According to HSE06, trigonal Br6KLaPb (P-31c, #163) has a calculated minimum direct energy gap of 5.19 eV, a calculated band-gap energy (incl. SOC) of 4.25 eV and a calculated smallest direct gap including spin–orbit coupling (SOC) of 4.27 eV.